Fe3Ni4Ga in P4/mmm, tetragonal by PBEsol => enthalpy of formation -0.13 eV atom⁻¹
Cs4AuBr3 in Cmmm, orthorhombic by r2SCAN => enthalpy of formation -1.66 eV atom⁻¹
Rh3Pd3Zn3InGa2 in Cmm2, orthorhombic by PBEsol => enthalpy of formation -0.55 eV atom⁻¹
ZnS2C2O6F6 in R-3 by r2SCAN+D4 (remark: doubtful: it includes the strain energy of another functional's geometry) => enthalpy of formation -1.60 eV atom⁻¹
InAl2BSb4 in P3m1 by TM => enthalpy of formation 0.25 eV atom⁻¹
Sc6AlGaSi4 in C2/m, monoclinic by PBEsol => enthalpy of formation -0.74 eV atom⁻¹
Mo3ZrSe8 in P-3m1, trigonal by HSE06 (remark: doubtful: it includes the strain energy of another functional's geometry) => enthalpy of formation -0.62 eV atom⁻¹
BaZn2GaGe in I-4m2 by MS-PBEl => enthalpy of formation -0.34 eV atom⁻¹
PdCu4Sn in F-43m, cubic by WC (remark: doubtful: it includes the strain energy of another functional's geometry) => enthalpy of formation -0.08 eV atom⁻¹
TlPS3 in Immm, orthorhombic by r2SCAN+SOC => enthalpy of formation -0.41 eV atom⁻¹
Hg3ZnSe2STe in Cm, monoclinic by PET-OMAD-S (machine-learned potential) => enthalpy of formation -0.27 eV atom⁻¹
V3Cr4W5 in Imm2, orthorhombic by r2SCAN => enthalpy of formation 0.05 eV atom⁻¹
LaPd2Ga3 in P6/mmm, hexagonal by MACE-MPA-0 (machine-learned potential) => enthalpy of formation -0.77 eV atom⁻¹
LaInGa in P3m1, trigonal by AM05 => enthalpy of formation -0.59 eV atom⁻¹
ZrSn2S3Se3 in R3 by rVV10 => enthalpy of formation -0.71 eV atom⁻¹
Hg6S2Te3Se in Cm, monoclinic by PBEsol => enthalpy of formation -0.14 eV atom⁻¹
BaCaAg2P2 in P-3m1 by PBEsol => enthalpy of formation -0.78 eV atom⁻¹
ScPt2Zn in I4/mmm, tetragonal by r2SCAN+SOC => enthalpy of formation -1.02 eV atom⁻¹
KMg2BO3Cl2 in R32, rhombohedral by r2SCAN => enthalpy of formation -2.60 eV atom⁻¹
Ag2GeS3 in Cc, monoclinic by PET-OMAD-S (machine-learned potential) => enthalpy of formation -0.23 eV atom⁻¹; vs expt.: Ag2GeS3 (Cmc21): formation enthalpy -198 kJ/mol (298 K, EMF)
ZrTiCu2Si4 in P4mm, tetragonal by vdW-DF3-opt2 => enthalpy of formation -0.50 eV atom⁻¹
Cs2PbClI3Br2 in Fmm2, orthorhombic by r2SCAN+rVV10 => enthalpy of formation -1.41 eV atom⁻¹
RbAgTl2BrCl3 in Pm, monoclinic by PET-OMAD-S (machine-learned potential) => enthalpy of formation -1.05 eV atom⁻¹
stannite Ag2CoSnS4 by LDA (remark: not the ground state; doubtful: it includes the strain energy of another functional's geometry) => enthalpy of formation -0.21 eV atom⁻¹
LiAgIn2Se3Te in P1, triclinic by r2SCAN+SOC (remark: doubtful: it includes the strain energy of another functional's geometry) => enthalpy of formation -0.73 eV atom⁻¹
Li2CaOTe in P4/mmm, tetragonal by HSE06 => enthalpy of formation -1.81 eV atom⁻¹
CaCu in R-3m by SevenNet-l3i5 (machine-learned potential) => enthalpy of formation -0.12 eV atom⁻¹
BaY3 in P4/mmm, tetragonal by HSE06 (remark: doubtful: it includes the strain energy of another functional's geometry) => enthalpy of formation 0.20 eV atom⁻¹
Pb5Sn3Se8 in R-3m, rhombohedral by r2SCAN+rVV10 (remark: doubtful: it includes the strain energy of another functional's geometry) => enthalpy of formation -0.58 eV atom⁻¹
MgScCu3Ag in R3m, rhombohedral by LDA (remark: doubtful: it includes the strain energy of another functional's geometry) => enthalpy of formation -0.19 eV atom⁻¹
ScAlSb2S6 in R3m, rhombohedral by SCAN (remark: doubtful: it includes the strain energy of another functional's geometry) => enthalpy of formation -0.91 eV atom⁻¹
MgAgGaSe2S in P1, triclinic by LDA (remark: doubtful: it includes the strain energy of another functional's geometry) => enthalpy of formation -0.71 eV atom⁻¹